DFT results

A Zn atom (bonded to 4 O; to 5 O without the defect; 2.86 Å from the defect) at interstitial H (charge -1; as H on metal; nearest metals Ga at 1.6 Å, Zn at 1.8 Å, Zn at 2.9 Å, Ga at 3.1 Å and Zn at 3.5 Å) in amorphous InGaZnO4 was studied in r2SCAN meta-GGA (remark: such values missed their lab check; a learned potential made the glass; usually not the lowest form at this charge; includes a lasting rearrangement of the glass), where its ⁶⁷Zn quadrupolar coupling constant C_Q equals -15.9 MHz and its electric-field-gradient (EFG) asymmetry η equals 0.86.